Calculations on a freestanding (111)-oriented HfO2 thin film 5 cation layers thick, cut from the ferroelectric orthorhombic Pca2_1 phase (polar axis along c, 1 H2O adsorbed on each surface and 1 H⁺ transferred from the positive to the negative surface per 45 Å² cell) with r2SCAN+rVV10 (remark: not checked against measurements) yield a mean M–(μ_2-O) bond distance on the face with positive bound charge of 2.02 Å, an average q_Bader of O bound to 2 cations (P+ face) of -1.28 e, a mean M–(μ_3-O) bond distance on the face with positive bound charge of 2.16 Å, an average q_Bader of O bound to 3 cations (P+ face) of -1.32 e, a mean M–(μ_4-O) bond distance on the face with positive bound charge of 2.18 Å and an average q_Bader of O bound to 4 cations (P+ face) of -1.34 e. Calculations on an unsupported (101) slab of rutile GeO2 (space group P42/mnm) containing 2 cation layers (bare surfaces) with r2SCAN+rVV10 (remark: not checked against measurements; the film left that phase as it relaxed, and what it became depends on the search) yield an avg. bond length of surface O (CN = 2) of 1.75 Å and an average Bader charge of surface O_2c of -1.24 e. Calculations on a free-standing (101) film of 6 cation layers cut from polar orthorhombic (Pca21) Hf0.5Zr0.5O2 (polar axis c, Hf and Zr in alternate planes, bare) with r2SCAN+rVV10 (remark: not checked against measurements) yield a mean M–(μ_2-O) bond distance on the face with positive bound charge of 2.01 Å, an average q_Bader of O bound to 2 cations (P+ face) of -1.27 e, a mean M–(μ_3-O) bond distance on the face with positive bound charge of 2.13 Å and an average q_Bader of O bound to 3 cations (P+ face) of -1.33 e. Calculations on a freestanding (001)-oriented ZrO2 thin film 2 cation layers thick, cut from the ferroelectric orthorhombic Pca2_1 phase (pristine surfaces, polar along [001], lateral lattice parameters relaxed, initial cell areas, faces identified by the initial polarization) with r2SCAN+rVV10 (remark: not checked against measurements; the film left that phase as it relaxed, and what it became depends on the search) yield a mean M–(μ_2-O) bond distance on the face with positive bound charge of 1.96 Å, an average q_Bader of O bound to 2 cations (P+ face) of -1.23 e, a mean M–(μ_4-O) bond distance on the face with positive bound charge of 2.23 Å and an average q_Bader of O bound to 4 cations (P+ face) of -1.38 e. With r2SCAN+rVV10, we obtain for a free-standing brookite TiO2 nanosheet with (010) faces and 4 cation layers (hkl relative to a 9.2 Å × 5.4 Å × 5.1 Å cell, unpassivated) (remark: not checked against measurements) an avg. bond length of surface O (CN = 2) of 1.83 Å, an average Bader charge of surface O_2c of -1.08 e, an avg. bond length of surface O (CN = 3) of 1.95 Å and an average Bader charge of surface O_3c of -1.17 e.